DFT results

| crystal | case | functional | remark | ΔΔE_TS (covered − clean, each vs. gas phase) [eV] |
|---|---|---|---|---|
| reaction Ir(CH2CHCHCH2)(Cp)* → Ir(CH2CHCCH2)(Cp)* + H* on Ir(111) precovered with 1.9 (Cp) per nm² | cell cross-section 1.61 nm^2 | RPBE//rev-vdW-DF2 | the layer has a lower arrangement that the search missed; it binds differently on the clean surface | 0.45 |
| the reaction Ni(dmap)2* → Ni(CH3N(CH3)CH2C(CH3)O)(dmap)* + H* on Al/Ni-terminated NiAl(110) precovered with 1.2 dmap per nm² | 1.64 nm² cell, dmap: 1-dimethylamino-2-propoxide | r²SCAN+rVV10//rev-vdW-DF2 | the same calculation in rev-vdW-DF2 missed its lab check on clean surfaces' barriers; the layer has a lower arrangement that the search missed; the search may have missed a lower arrangement of the layer; the clean surface was searched harder than the layer | 0.61 |
| the reaction N2O* → NO* + N* on Mo(110) precovered with 1.1 PhMe per nm² | 1.75 nm² cell | r²SCAN+rVV10//rev-vdW-DF2 | the same calculation in rev-vdW-DF2 missed its lab check on clean surfaces' barriers; the clean surface's cell may differ in width; the clean surface's value is doubtful; the top lies below the separated reactants or products | -0.04 |
| RuCl4* + Al* → RuCl3* + AlCl* on Al-terminated RuAl(100) with an Al precoverage of 14.9 per nm² | cell cross-section 1.07 nm^2 | optB88-vdW//rev-vdW-DF2 | the same calculation in rev-vdW-DF2 missed its lab check on clean surfaces' barriers; the layer is metastable; the clean surface's value is doubtful; the barrier may be too low, as DFT didn't follow the whole path; only an estimate, as no saddle converged; further bonds break past the saddle | 0.61 |
| reaction Rh(C2H4)2(acac)* → Rh(C2H4)(acac)* + C2H4* on Rh(111) precovered with 10.2 H per nm² | 1.57 nm² cell, acac: acetylacetonate | r²SCAN+rVV10//rev-vdW-DF2 | the same calculation in rev-vdW-DF2 missed its lab check on clean surfaces' barriers; DFT didn't follow the whole path; the slab's lower magnetic state isn't used; the clean surface's value is doubtful; it binds differently on the clean surface | 0.56 |
| the reaction (CH3)2NNH2* → CH3N(CH2)NH2* + H* on Ru(0001) precovered with 3.1 Me-amd per nm² | 1.59 nm² cell, Me-amd: N,N'-dimethylacetamidinate | rev-vdW-DF2 | this method missed its lab check on clean surfaces' barriers; the clean surface's cell may differ in width | 1.47 |
| surface reaction MoCl5_ad → MoCl4_ad + Cl_ad on Si-terminated Mo3Si(110) in the presence of 17.7 coadsorbed Mo per nm² | cell cross-section 1.35 nm^2 | optB88-vdW//rev-vdW-DF2 | the same calculation in rev-vdW-DF2 missed its lab check on clean surfaces' barriers; a reactant or product has no intact minimum; the clean surface's value is doubtful; further bonds break past the saddle | -4.44 |
| surface reaction SiH3Cl_ad → SiH2Cl_ad + H_ad on Si-terminated TaSi2(10-12) in the presence of 9.2 coadsorbed Cl per nm² | cell cross-section 1.53 nm^2 | optB88-vdW//rev-vdW-DF2 | the same calculation in rev-vdW-DF2 missed its lab check on clean surfaces' barriers; the layer has a lower arrangement that the search missed; the barrier may be too high, as the path starts above the reactants' lowest state; the surface itself rearranges; counts from the reactant's rearranged layer; the top may be too high, as its layer is in a higher form than the reactant's; may include a further rebuilding of the surface; the layer is metastable; it binds differently on the clean surface | 2.16 |
| reaction Si2Cl6* → 2 SiCl3* on Si-terminated CoSi2(111) precovered with 2.7 (EtCp) per nm² | cell cross-section 1.49 nm^2 | rev-vdW-DF2 | this method missed its lab check on clean surfaces' barriers; only an estimate, as no saddle converged; the clean surface's cell may differ in width; the clean surface's value is doubtful; it binds differently on the clean surface | 1.16 |
| reaction Ti(N(CH3)2)3(Cp)* → Ti(N(CH3)2)2(Cp)* + N(CH3)2* on Si-terminated C54-TiSi2(111) precovered with 17.6 Ti per nm² | cell cross-section 1.82 nm^2 | optB88-vdW//rev-vdW-DF2 | the same calculation in rev-vdW-DF2 missed its lab check on clean surfaces' barriers; the surface itself rearranges; it binds differently on the clean surface | -2.38 |
| reaction SiH2I2* → SiHI2* + H* on Si-terminated IrSi(011) (axes b < a < c) precovered with 4.4 PF3 per nm² | cell cross-section 1.57 nm^2 | rev-vdW-DF2 | this method missed its lab check on clean surfaces' barriers; the barrier may be too low, as DFT didn't follow the whole path; it binds differently on the clean surface | 1.77 |
| the reaction CoCp2* → Co(Cp)* + (Cp)* on Co/Si-terminated CoSi(100) precovered with 6.4 Cl per nm² | 1.56 nm² cell | rev-vdW-DF2 | this method missed its lab check on clean surfaces' barriers; the clean surface's value is doubtful; DFT didn't follow the whole path; it binds differently on the clean surface | 0.29 |
| dissociation of adsorbed SiHCl3 into SiHCl2* and Cl* on the Ru/Si-terminated (110) surface of CsCl-type RuSi at an O precoverage of 12.3 nm⁻² | cell cross-section 0.97 nm^2 | RPBE//rev-vdW-DF2 | the layer has a lower arrangement that the search missed; the barrier may be too high, as the path starts above the reactants' lowest state; the surface itself rearranges; counts from the reactant's rearranged layer; the top may be too high, as its layer is in a higher form than the reactant's; the search may have missed a lower arrangement of the layer; may include a further rebuilding of the surface; the clean surface's value is doubtful; it binds differently on the clean surface | 2.47 |
| reaction AlCl3* → AlCl2* + Cl* on Al-terminated θ-CuAl2(001) precovered with 3.8 (Cp) per nm² | cell cross-section 1.83 nm^2 | RPBE//rev-vdW-DF2 | the surface itself rearranges; the layer rearranges into a higher form than its reference, and a lower one may exist; the search may have missed a lower arrangement of the layer; only an estimate, as no saddle converged; it binds differently on the clean surface; the clean surface's cell may differ in width | 2.55 |
| Si2H6* → 2 SiH3* on mixed Ni/Si-terminated NiSi(111) with 2.6 PF3/nm² preadsorbed | cell cross-section 1.16 nm^2 | optB88-vdW//rev-vdW-DF2 | the same calculation in rev-vdW-DF2 missed its lab check on clean surfaces' barriers; the surface itself rearranges; the layer rearranges into a higher form than its reference, and a lower one may exist; it binds differently on the clean surface | 0.07 |
| reaction Ni(CH2CHCH2)(Cp)* → Ni(cyclo[CCHCHCHCH])(CH2CHCH2)* + H* on Ni-terminated δ-Ni2Si(100) (axes b < a < c) precovered with 2.9 N(CH3)2 per nm² | cell cross-section 1.05 nm^2 | rev-vdW-DF2 | this method missed its lab check on clean surfaces' barriers; the layer rearranges into a higher form than its reference, and a lower one may exist; it binds differently on the clean surface | 1.42 |
| reaction SiH2Cl2* → SiHCl2* + H* on Si-terminated MnP-type RhSi(011) (axes b < a < c) precovered with 4.4 PF3 per nm² | cell cross-section 1.58 nm^2 | rev-vdW-DF2 | this method missed its lab check on clean surfaces' barriers; it binds differently on the clean surface | 0.62 |
| RhF3* dissociation to RhF2* and F* on the Al/Rh-terminated RhAl(110) surface at a preadsorbed Cl coverage of 3.0 nm⁻² | cell cross-section 1.01 nm^2 | r²SCAN+rVV10//rev-vdW-DF2 | the same calculation in rev-vdW-DF2 missed its lab check on clean surfaces' barriers; the saddle has no imaginary mode on a rigid slab; the saddle is mainly another motion than the bond's breaking; the clean surface's value is doubtful; further bonds break past the saddle | -0.74 |
| the reaction Si2Cl6* → 2 SiCl3* on Si-terminated tetragonal MoSi2(112) precovered with 3.0 (Cp) per nm² | 1.65 nm² cell | RPBE//rev-vdW-DF2 | the surface itself rearranges; the layer rearranges into a higher form than its reference, and a lower one may exist; the search may have missed a lower arrangement of the layer; the clean surface's value is doubtful; DFT didn't follow the whole path; the clean surface's cell may differ in width; further bonds break past the saddle | 2.64 |
| Ni(CH2CHCH2)2* dissociation to Ni(CH2CHCH2)* and CH2CHCH2* on the Si-terminated NiSi2(111) surface at a precoverage of 15.6 Ni nm⁻² | cell cross-section 1.15 nm^2 | RPBE//rev-vdW-DF2 | an earlier saddle may be higher; it binds differently on the clean surface; the top lies below the separated reactants or products | 0.62 |
| surface reaction Ti(CH3)Cl3_ad → Ti(CH3)Cl2_ad + Cl_ad on Al-terminated Al3Ti(110) in the presence of 17.9 coadsorbed Ti per nm² | cell cross-section 1.4 nm^2 | optB88-vdW//rev-vdW-DF2 | the same calculation in rev-vdW-DF2 missed its lab check on clean surfaces' barriers; the surface itself rearranges; the program warned about an electronic state; the clean surface was searched harder than the layer | -4.55 |
| reaction Ti(N(CH3)2)2Cl2* → Ti(N(CH3)2)2Cl* + Cl* on Al-terminated γ-TiAl(110) precovered with 3.7 CH3CH(CH2)CH3 per nm² | cell cross-section 1.37 nm^2 | r²SCAN+rVV10//rev-vdW-DF2 | the same calculation in rev-vdW-DF2 missed its lab check on clean surfaces' barriers; the surface itself rearranges; the energy of spin polarization is rev-vdW-DF2's; the layer rearranges into a higher form than its reference, and a lower one may exist; may include a further rebuilding of the surface; getting through the layer probably has a higher barrier; the slab's lower magnetic state isn't used; it binds differently on the clean surface | 3.05 |